r²SCAN gives La₃YAl₈ (R3m) a width of hyperbolic range of 0.00 eV and a mean interband ε2 from 800 to 2500 nm of 50.

r²SCAN gives Pd3Bi2Sb2 (C2/m) a width of hyperbolic range of 0.00 eV and a mean interband ε2 from 800 to 2500 nm of 54.

r²SCAN predicts that La3Ga4Si2 (C2/m) has a width of hyperbolic range of 0.00 eV and a mean interband ε2 from 800 to 2500 nm of 23.

r²SCAN predicts that ScMg₂In (P4/mmm) has a width of hyperbolic range of 0.00 eV and a mean interband ε2 from 800 to 2500 nm of 20.